* SrAgTe2 [I4/mmm]: r2SCAN+rVV10 per-atom electron population of the occupied Ag(4d) states 9.9, occupied Ag 4d band center relative to the Fermi level -5.71 eV, per-atom electron population of the occupied Te(5s) states 1.9, occupied Te 5s band center relative to the Fermi level -12.18 eV, per-atom electron population of the occupied Te(5p) states 4.8, occupied Te 5p band center relative to the Fermi level -3.69 eV
* rutile MoO2 [#136]: r2SCAN+U perceptual lightness L* 44, CIE a* 15, b* coordinate in CIELAB colour space 14, CIELAB chroma C* 20